crystal; symmetry; case; functional; remark; magnetic moment [μB/atom]
hexagonal Ni5Cu; P-6m2; -; optB88-vdW; -; 0.44
rhombohedral Mn3Pt2Fe3; R-3m; under 4.5 GPa pressure; MS0; "not the ground state; doubtful: the cells may be in different spin or electronic states, so their differences needn't come from the stated change"; 1.91
hexagonal MnSe (manganese selenide); P6_3/mmc; spiral order, spins rotating in 90° steps; DFT (LDA); -; 0.00
Tm3PbGe; Pm-3m; -; DFT-PBEsol; -; 0.89
tetragonal Ta2Mn3Al; P4/mmm; -; LDA+SOC; -; 0.24
Mn2Pd3Ni; C2/m; -2.4% uniaxial strain along [010]; r2SCAN+SOC; -; 1.63
Co3Ni8; C2/m; -; optB88-vdW; -; 0.90
hexagonal NbCo2; P6_3/mmc; (0001) in-plane biaxial strain of -1.6%; HISS; doubtful: the run may have ended in a false, metastable or unconverged electronic or spin state; 1.34
orthorhombic BaV4O9; Pmmn; -; DFT-PBEsol; -; 0.29
trigonal NbVS2Se2; P-3m1; -; DFT (LDA); -; 0.03
cubic FeW3; Fm-3m; -; AM05; -; 0.48
Rh2MnIn; P4/mmm; spins up-up-down; PBEsol+SOC; -; 0.38
cubic MnAg3; Pm-3m; in the MnPt3 lattice; SCAN+rVV10; -; 1.08
CuAl2-type iron digermanide; -; -; hybrid DFT (HSE06); -; 0.66
monoclinic IrMn3Ag2; Pm; -; DFT (r2SCAN); -; 0.66
Cs2LiMnCl6; Fm-3m; -; optPBE-vdW; -; 0.40